HfTiCN (space group P4/mmm) | DFT-PBEsol | DOS near E_F (about ±0.2 eV) 0.292 states/eV per atom | Fermi velocity averaged over the Fermi surface 6.734 10⁵ m/s
Cs4Sb3Br3 (space group Cm) | revPBE+D3(BJ) | DOS near E_F (about ±0.2 eV) 0.566 states/eV per atom
Hg2TeS (space group P4/mmm), at the lattice parameters of Pb2TeS | DFT-PBEsol | DOS near E_F (about ±0.2 eV) 0.662 states/eV per atom | Fermi velocity averaged over the Fermi surface 4.755 10⁵ m/s
double perovskite IrCaBa2O6 | DFT-PBE | DOS near E_F (about ±0.2 eV) 0.222 states/eV per atom | spin polarization around the Fermi energy 27.10 % | highest spin magnetic moment among all atomic sites 1.455 μB
Hf3CN2 (space group P-3m1), uniaxial [0001] strain of -2% | DFT (LDA) | DOS near E_F (about ±0.2 eV) 0.261 states/eV per atom | energy difference ΔE with respect to the unstrained lattice 5.849 meV atom⁻¹ | uniaxial stress σ (positive in tension) -8.305 GPa
bct Sn (space group I4/mmm) | DFT-PBEsol | DOS near E_F (about ±0.2 eV) 0.529 states/eV per atom | Fermi velocity averaged over the Fermi surface 15.51 10⁵ m/s
TaGe2Sb (space group R3m), +3% biaxial strain in the (0001) plane | DFT-PBEsol | DOS near E_F (about ±0.2 eV) 0.516 states/eV per atom | Fermi velocity averaged over the Fermi surface 3.591 10⁵ m/s | energy difference ΔE with respect to the unstrained lattice 13.51 meV atom⁻¹ | average in-plane normal stress (+ tensile, − compressive) 3.565 GPa
purple plague (Al2Au), at the lattice parameters of AuGa2 | AM05+SOC | DOS near E_F (about ±0.2 eV) 0.306 states/eV per atom | Fermi velocity averaged over the Fermi surface 10.41 10⁵ m/s